Calculated properties

Calculations on MoWNi2Se4Cl4 (space group P-6m2) (temperature: 300) with r²SCAN+rVV10 (remark: without scattering by spins) yield a mean lattice thermal conductivity with one isotope of each element at 300 K by the Boltzmann equation in r2SCAN of 23.62 W/(m K).